DFT results

Compound & Symmetry & Case & Functional & Remark & Result \\
\hline
an isolated pair of neutral Ir and Tl atoms & - & lowest electronic state found, relative to the separate atoms & scalar-relativistic PBE0 & not checked against measurements & two-body interaction energy at 0.45 Å separation 8143.4 eV; two-body interaction energy at 0.5 Å separation 5645.6 eV; two-body interaction energy at 0.6 Å separation 2932.0 eV; two-body interaction energy at 0.7 Å separation 1640.4 eV; two-body interaction energy at 0.8 Å separation 957.9 eV; two-body interaction energy at 0.9 Å separation 578.5 eV \\
amorphous Si3N4 surface with 4.3 NH2 nm⁻² and 4.3 NH nm⁻² & - & reaction Mo(C6H6)2 → Mo(C6H6)* + C6H6 at a full inhibitor layer of acetic acid (bound by AcOH + NH2* → C2H3O2* + NH3; 4.3 per nm²), lateral cell area 1.16 nm², under 10 Pa of gas & transition-state theory on r2SCAN+rVV10 & not checked against measurements; a structure isn't fully relaxed; from a constrained structure, not a true saddle; its edge-sharing tetrahedra may be unusually reactive; one patch of a glass that a learned potential made; the slab has a lower form; the true top may be higher; with estimated vibrations & log10 of the reactive sticking coefficient at 250 °C -13.1 \\
a-InGaZnO (In:Ga:Zn = 5:1:6) & - & O atom (bonded to 3 In and 1 Zn; 3.38 Å from the defect) at an O vacancy (charge +2; the missing O was bonded to 1 In, 1 Ga and 1 Zn; nearest metals Zn at 2.4 Å, Ga at 2.7 Å, In at 2.8 Å, Zn at 3.2 Å and Zn at 3.3 Å) & HSE06 on r2SCAN geometries & such values missed their lab check; a learned potential made the glass & ¹⁷O quadrupolar coupling constant C_Q -1.84 MHz \\
monoclinic gallia & - & Ti replacing Ga, 4i Wyckoff site, 6 O neighbours, mean distance 2.00 Å, most favourable growth conditions, Δμ_Ti = -3.27 eV and Δμ_Ga = -0.17 eV relative to the elemental phases & r2SCAN with HSE06 band edges & not checked against measurements & formation energy at the VBM for charge state +1 -3.13 eV; formation energy with the Fermi level at midgap -1.04 eV \\
elementary step MoCl2* + * → MoCl* + Cl* on Mo(321) & - & - & rev-vdW-DF2 & - & Mo-Cl bond length in the transition state (breaking bond) 2.72 Å; TS imaginary mode frequency with a frozen slab (absolute value) 81 cm-1; net charge on the adsorbate at the saddle point (Bader partitioning) -0.99 e; ZPE correction to E_a,fwd -0.02 eV \\
CH3C(CH2)O/Ru(0001) & - & - & rev-vdW-DF2 & - & q_Bader(ads) -0.58 e; work-function difference between the surface with and without the adsorbate, one adsorbate per 1.02 nm² -0.64 eV; maximum harmonic vibrational wavenumber of the adsorbate 3032 cm-1 \\
surface-bound Al(C2H5)2F on aluminum-terminated Al3Ti(110) & - & - & optB88-vdW//rev-vdW-DF2 & the same calculation in rev-vdW-DF2 missed its lab check on binding energies; some starts fell apart, so it may be short-lived & harmonic ΔG_ads at 200 °C, 10 Pa -0.05 eV; harmonic ΔG_ads at 300 °C, 10 Pa 0.23 eV; harmonic ΔG_ads at 400 °C, 10 Pa 0.51 eV \\
O vacancy with added N near the interface of orthorhombic Hf0.5Zr0.5O2(100) on amorphous SiO2 & - & 0.7 Å from interface 1, on the orthorhombic Hf0.5Zr0.5O2 side & HSE06 & one site in one model & total spin magnetisation in charge state 0 1 μB; nearest-neighbor distance of the N atom, to Zr, charge state 0 2.088 Å; IAO charge of the N atom, charge state 0 -0.68 e; maximum Hirshfeld spin moment on a single atom (N), charge state 0 0.74 μB \\
pristine aluminum (111) substrate & - & surface Al atom (bonded to 6 Al, and to Cl of the adsorbate; 0.4 Å above the adsorbate-free surface's top heavy atom) beside reacted HCl (split into Cl (on Al) and H (on Al)), at a coverage of 0.91/nm² & r2SCAN ΔSCF on r2SCAN+rVV10 geometries & its lab check passed, but had no case like this; other products may be lower & Al 2p3/2 core-level binding energy relative to E_F (calibrated against one experimental peak) 73.00 eV; Al 2p3/2 BE shift from the substrate signal 0.35 eV; initial-state term of ΔE_B(Al 2p3/2) relative to the substrate line 0.28 eV; final-state contribution to the Al 2p3/2 core-level shift relative to the substrate peak 0.07 eV \\
gallium monoarsenide & - & Ga vacancy defect, N↑ − N↓ equivalent to 1 μB at q = -2 and 0 μB at q = -3 & r2SCAN + one-dimensional multiphonon theory with HSE06 coupling & from an extrapolated curve; other routes probably dominate; such values missed their lab check badly, and real capture can be far faster & hole trapping cross-section at 300 K, direct multiphonon mechanism, trap charge -3 before capture 8.8e-21 cm² \\
a-InGaZnO (In:Ga:Zn = 2:2:1) & - & O atom (bonded to 1 In and 2 Ga at 1.86 to 2.24 Å), no defects, quench #2 & LAK on r2SCAN geometries & such values missed their lab check; a learned potential made the glass & ¹⁷O quadrupolar coupling constant C_Q -3.08 MHz \\
elementary step CH3CH2OH* + * → CH2CH2OH* + H* on Cu(111) & - & - & RPBE//rev-vdW-DF2 & not checked against measurements & ΔE_rxn (species adsorbed separately) 1.06 eV \\
clean (110) surface of tungsten & - & reaction [C2H3O2]* + HfCl4 → Cl* + [C2H3O2]HfCl3* at a full inhibitor layer of acetic acid (bound by AcOH → C2H3O2* + ½ H2; 7.4 per nm²), less one molecule per cell,, lateral cell area 1.48 nm², under 10 Pa of gas & transition-state theory on r2SCAN+rVV10 & not checked against measurements; with estimated vibrations & Arrhenius activation energy of the reaction from the adsorbed state at 250 °C 0.97 eV; log10 of the pre-exponential factor for the reaction from the adsorbed state in s⁻¹ at 250 °C 11.3; base-10 logarithm of the unimolecular rate constant from the adsorbed state in s⁻¹ at 250 °C 1.9; log10(k_rev/s⁻¹) at 250 °C 10.1; log10 of the forward turnover frequency in s⁻¹ at 250 °C, neglecting the reverse reaction -8.0 \\
CpH adsorbed on Rh(111) & - & - & rev-vdW-DF2 & this method missed its lab check on binding energies & harmonic ΔG_ads at 200 °C, 10 Pa -0.94 eV; harmonic ΔG_ads at 300 °C, 10 Pa -0.66 eV; harmonic ΔG_ads at 400 °C, 10 Pa -0.38 eV \\
Zr3Pd4 & R-3 & r2SCAN structure & r2SCAN with spin–orbit coupling & - & mean Fermi velocity v_F 3.17 ×10⁵ m/s \\
2Al+1Ga-backed N dangling-bond trap near Si3N4 on polar-face Al0.25Ga0.75N & - & 0.8 Å into the Al0.25Ga0.75N from interface 2, the N face, (000-1), of Al0.25Ga0.75N against Si3N4, total charge 0, reaction: N• + H2 → N-H + H & LC-ωPBE & one path at one site in one model; the released atom ends up bonded, not free; the start is hardly a minimum; not checked against measurements & E_a (forward) 0.07 eV \\